Computed values

| crystal | space group | case | functional | remark | result |
|---|---|---|---|---|---|
| NbAu2Ag | Cm | - | TM | - | density of states N(E) averaged over approximately E_F ± 0.4 eV 0.610 states/eV per atom |
| Y₂RhCoC | P4/mmm | Rh_Co (q = 0), calculated in a cell of 30 atoms | r2SCAN+rVV10 | - | density of states N(E) averaged over approximately E_F ± 0.4 eV 0.573 states/eV per atom |
| VMnAl₂ | P4/mmm | Co_Mn, site fraction 1/8 | DFT-PBEsol | - | density of states N(E) averaged over approximately E_F ± 0.4 eV 0.737 states/eV per atom; spin polarisation near the Fermi level -16.21 %; net spin magnetic moment per cell 14.27 μ_B; largest on-site spin moment 2.319 μ_B |
| TaPd6Zn | P4/mmm | neutral C interstitial, 32-atom cell | HSE12 | - | density of states N(E) averaged over approximately E_F ± 0.4 eV 0.136 states/eV per atom |
| CoNi₃Cu₂Al₆ | Amm2 | Al_Ni (q = 0) (site 1 of 3), calculated in a cell of 24 atoms | DFT-PBEsol | - | density of states N(E) averaged over approximately E_F ± 0.4 eV 0.320 states/eV per atom; spin polarisation near the Fermi level -0.69 %; net spin magnetic moment per cell 0.106 μ_B; largest on-site spin moment 0.058 μ_B |
| TiMoC | R3m | S_C (site 2 of 2), site fraction 1/8 | r2SCAN+SOC | - | density of states N(E) averaged over approximately E_F ± 0.4 eV 0.678 states/eV per atom |
| MoReSn₂S₈ | P6̄m2 | Bi_Mo, site fraction 1/4 | TASK | doubtful: the cells may differ in a second way, such as a distortion that only some of them made, so their differences needn't come from the stated change | density of states N(E) averaged over approximately E_F ± 0.4 eV 0.176 states/eV per atom |
| W₂V₂S₅Se₃ | P3m1 | Al_W (site 2 of 2), site fraction 1/6 | GAM | - | density of states N(E) averaged over approximately E_F ± 0.4 eV 0.356 states/eV per atom; spin polarisation near the Fermi level -5.08 %; net spin magnetic moment per cell 5.902 μ_B; largest on-site spin moment 1.244 μ_B |
| Y₆BiAs₂S₃ | P1̄ | As_S (q = 0) (site 1 of 2), calculated in a cell of 36 atoms | optB88-vdW | - | density of states N(E) averaged over approximately E_F ± 0.4 eV 0.323 states/eV per atom |
| MgLaIr₂Ge₂ | P3̄m1 | Zr_La, site fraction 1/6 | SCAN+rVV10 | - | density of states N(E) averaged over approximately E_F ± 0.4 eV 0.588 states/eV per atom |
| WPt₂ | Immm | Zr_W, site fraction 1/9 | DFT-HSE06 | - | density of states N(E) averaged over approximately E_F ± 0.4 eV 0.382 states/eV per atom |
| B11 TiAu | P4/nmm | W substituting for Au, 1 in 16 | r2SCAN-L | - | density of states N(E) averaged over approximately E_F ± 0.4 eV 0.697 states/eV per atom |
| Co₈NiB₂Si₄ | I4̄2m | v_B (q = 0), calculated in a cell of 30 atoms | DFT-HSE06 | - | density of states N(E) averaged over approximately E_F ± 0.4 eV 0.411 states/eV per atom |
| Pd₃PtCu₄ | Im3̄m | - | r2SCAN+SOC | doubtful: the average over energy may be far from the value at the Fermi level itself, and can even change the other way | density of states N(E) averaged over approximately E_F ± 0.4 eV 1.008 states/eV per atom |
| CoSn2 | I4/mcm | Cu substituting for Co, 1 in 8 | DFT-r2SCAN | - | density of states N(E) averaged over approximately E_F ± 0.4 eV 0.480 states/eV per atom |
| MoPt6Ni5 | Cmmm | Ga substituting for Pt (next to 2 Mo, 6 Ni and 4 Pt), 1 in 18 | HSEsol | doubtful: the cells may be in different spin or electronic states, so their differences needn't come from the stated change | density of states N(E) averaged over approximately E_F ± 0.4 eV 0.393 states/eV per atom; spin polarisation near the Fermi level -9.60 %; net spin magnetic moment per cell 15.07 μ_B; largest on-site spin moment 1.286 μ_B |
| TaPd₅Al | P4/mmm | Zr_Ta, site fraction 1/4 | mBEEF | - | density of states N(E) averaged over approximately E_F ± 0.4 eV 0.218 states/eV per atom |
| V₄PS₈ | F4̄3m | neutral vanadium-on-S antisite defect (4-fold site), calculated in a cell of 26 atoms | DFT-r2SCAN | doubtful | density of states N(E) averaged over approximately E_F ± 0.4 eV 0.409 states/eV per atom; spin polarisation near the Fermi level -6.09 %; net spin magnetic moment per cell 4.588 μ_B; largest on-site spin moment 1.311 μ_B |
| Mg₃LaRh₈ | Cm | - | DFT-PBEsol | - | density of states N(E) averaged over approximately E_F ± 0.4 eV 0.938 states/eV per atom |
| TiAl | P3m1 | Ta substituting for Ti (site 1 of 5), 1 in 20 | HSE12s | - | density of states N(E) averaged over approximately E_F ± 0.4 eV 0.661 states/eV per atom |
| Y₂ScGa₉ | P4/mmm | - | DFT-r2SCAN | - | density of states N(E) averaged over approximately E_F ± 0.4 eV 0.360 states/eV per atom |
| V6CrRu | P4/mmm | - | DFT-PBEsol | - | density of states N(E) averaged over approximately E_F ± 0.4 eV 1.050 states/eV per atom |
| MgScAu₂ | P6₃/mmc | v_Au (q = 0), calculated in a cell of 32 atoms | DFT-HSE06 | - | density of states N(E) averaged over approximately E_F ± 0.4 eV 0.456 states/eV per atom |
| Sr₂Pd₄CuGe₃ | P4̄m2 | - | DFT-r2SCAN | - | density of states N(E) averaged over approximately E_F ± 0.4 eV 0.503 states/eV per atom |